Simulation summary

Crystal  Symmetry  System  Functional  Remark  Result
monoclinic HfO2  P21/c  Mn on Hf's site, in its lowest form at each charge  DD-r2SCAN  not checked against measurements  relaxation volume (charge -2, Fermi level at the valence band top) 5.6 Å³; relaxation volume (charge -2, Fermi level at the conduction band bottom) 3.1 Å³
amorphous oxide of In and Zn in the atomic ratio 1:2  -  H atom (neighbours In at 1.86 Å (which has 5 O), In at 1.94 Å (5 O); nearest O at 2.63 and 2.73 Å) at interstitial H (charge -1; as H on metal; nearest metals In at 1.9 Å, In at 1.9 Å, In at 3.1 Å, Zn at 3.1 Å and Zn at 3.2 Å)  HSE06 on r2SCAN geometries  such values missed their lab check, which had only other elements; a learned potential made the glass; usually not the lowest form at this charge  quadrupole coupling C_Q of ²H 0.072 MHz; field-gradient asymmetry η 0.08
amorphous Al2O3 on amorphous SiO2  -  O atom (bonded to 1 Si at 1.61 Å and 1 Al at 1.72 Å with an angle of 122°; 4.0 Å from the defect's centre; 0.8 Å into the amorphous SiO2 from the interface) at interstitial H (charge -1; 0.3 Å into the amorphous SiO2 from the interface) in a stack  HSE06 ΔSCF  atoms' shifts narrowly missed their lab check; one small model of the interface; includes a wider rearrangement of the stack; atoms move off their sites; includes this model's interface dipole; not converged with the cell's size  core-level O 1s binding-energy shift (relative to the mean line inside the amorphous Al2O3 without the defect) -1.13 eV
a-SiO2 (4.1 OH/nm²)  -  reaction [C4H12NSi]* + Ru(dmbd)(CO)3 → [C4H12NSi]Ru(dmbd)(CO)2* + CO (Ru(dmbd)(CO)3 = tricarbonyl(2,3-dimethylbutadiene)ruthenium) at a full inhibitor layer of bis(dimethylamino)dimethylsilane (bound by SiMe2(NMe2)2 + H* → SiC4H12N* + C2H7N; 2.1 per nm²), less one molecule per cell,, 1.45 nm² cell, gas at 10 Pa  transition-state theory on ωB97M-V//r2SCAN+rVV10  not checked against measurements; a higher saddle may lie on the way; an unconfirmed saddle; one patch of a glass that a learned potential made; the reference layer relaxed to a lower form; the slab has a lower form; with estimated vibrations  Arrhenius activation energy of the reaction from the adsorbed state (250 °C) 2.00 eV; log10 of the rate constant of the reaction from the adsorbed state in s⁻¹ (250 °C) -8.2; log10 of the reverse rate constant in s⁻¹ (250 °C) 5.7; log10 of the reaction probability per collision (250 °C) -20.4
Sr3Ge2N2  P21/m  r2SCAN structure, axes b < a < c  r2SCAN+SOC + Boltzmann transport with a constant relaxation time  the same calculation in r2SCAN missed its lab check on Hall coefficients for a constant mean free path; so anisotropic that a polycrystal's value can lie far from the mean; numerically unsure, as it hardly conducts in one direction  ordinary weak-field Hall coefficient at 295 K (negative if electron-like) (averaged over directions) 3.24 ×10⁻¹⁰ m³/C
isolated system of one neutral manganese atom and one neutral krypton atom  -  lowest electronic state found  scalar-relativistic r2SCAN  -  highest occupied orbital energy (2 Å apart) -3.78 eV; highest occupied orbital energy (2.2 Å apart) -3.64 eV; highest occupied orbital energy (2.4 Å apart) -3.67 eV; highest occupied orbital energy (2.6 Å apart) -3.80 eV; highest occupied orbital energy (2.8 Å apart) -3.95 eV; highest occupied orbital energy (3 Å apart) -4.10 eV
aqueous-phase reaction of OH⁻ with GeH(GeH3)(OH)-GeH3 (Ge cluster model) that breaks the Ge-Ge bond  -  3 further explicit waters, etchant at 1 mol/L, associative path  r2SCAN-D4/SMD//B3LYP-D4  this method missed its lab check; ωB97M-V's barriers for Ge and SiGe are far above those from measured etch rates  Gibbs energy barrier at 25 °C (largest rise from the reactants or any minimum reached first) 67.8 kJ/mol; log10 of the Eyring rate per bond in s⁻¹ (25 °C, 1 mol/L of etchant) 0.9
alpha-Al2O3  -  gallium–nitrogen complex (Ga(Al)–N(O)), charge -1, atom: Ga with 1 N at 1.83 Å and 5 O at 1.92 to 2.13 Å, part of the defect  PBEsol ΔSCF on r2SCAN geometries  such values missed their lab check, which had only other elements  core-level Ga 2p binding-energy shift (relative to Ga on Al's site at charge 0) -1.01 eV
product complex (PC) for WF6 + H2O2 → W(OOH)F5 + HF (protolysis, gas phase)  -  singlet  r2SCAN-D4//ωB97X-D3(BJ)  not checked against measurements  enthalpy at 298 K relative to the separated reactants -25.5 kJ/mol
2H-MoSe2  P63/mmc  tin replacing selenium  DD-RSH-CAM  -  emission width at 300 K (electron capture at charge 0) 0.19 eV
a-InGaZnO4  -  In atom (bonded to 4 O; to 5 O without the defect; 1.69 Å from the defect) at an O vacancy (charge +2; the missing O was bonded to 1 In, 1 Ga and 1 Zn; nearest metals In at 1.7 Å, Zn at 2.1 Å, Zn at 3.0 Å, Ga at 3.1 Å and Ga at 3.4 Å)  r²SCAN  not checked against measurements; a learned potential made the glass; includes a lasting rearrangement of the glass; without the cell's charged background, about 0.2 eV higher per unit of positive charge; with the core hole its sign may differ  initial-state In 1s binding-energy shift (relative to its element's mean in the defect-free film) 0.21 eV; initial-state In 1s binding-energy shift (relative to the same atom without the defect) -0.18 eV
bare Cu(111) slab  -  dichlorobis(cyclopentadienyl)hafnium adsorbed on a full inhibitor layer of aniline (bound by aniline → C6H6N* + ½ H2; 5.4 per nm²), less one molecule per cell,, 1.48 nm² cell  transition-state theory on r2SCAN+rVV10  not checked against measurements; with estimated vibrations  Arrhenius activation energy of molecular desorption (250 °C) 0.54 eV; log10 of the prefactor of molecular desorption in s⁻¹ (250 °C) 17.6; log10 of the rate constant of molecular desorption in s⁻¹ (150 °C) 11.2; log10 of the rate constant of molecular desorption in s⁻¹ (250 °C) 12.4
amorphous oxide of Ga and Zn in the atomic ratio 5:1  -  Zn atom (bonded to 4 O; 3.25 Å from the defect) at interstitial H (charge -1; as H on metal; nearest metals Ga at 1.6 Å, Ga at 2.1 Å, Ga at 3.0 Å, Ga at 3.1 Å and Zn at 3.3 Å)  HSE06 on r2SCAN geometries  such values missed their lab check; a learned potential made the glass; usually not the lowest form at this charge; includes a lasting rearrangement of the glass  quadrupole coupling C_Q of ⁶⁷Zn -30.3 MHz
the reaction SiBrCH3* → CH3* + SiBr* on Mo(110)  -  -  harmonic transition-state theory on RPBE//rev-vdW-DF2  a reactant or product has no intact minimum  log10 of the backward rate constant in s⁻¹ (300 °C, per site at unit coverages) 3.0
AlP  F-43m  perfect dislocation of 60° character, Burgers vector 1/2⟨110⟩, line along ⟨110⟩, glide plane (111), core structure: glide set, with a 5/7 ring and a single period, dipole array with cores 19 Å apart  HSE06 on r2SCAN geometries  not checked against measurements  line energy (core and elastic parts, mean of the Al and P cores) 1.127 eV/Å
S_Pt in PtSi(011) (Si-terminated, site depth 4.0 Å)  -  axes b < a < c  r2SCAN+rVV10 on rescaled rev-vdW-DF2 geometries  the same calculation in rev-vdW-DF2 missed its lab check on pure metals  substitution energy (S taken from gaseous H2S minus H2, Pt returned to solid Pt) 3.25 eV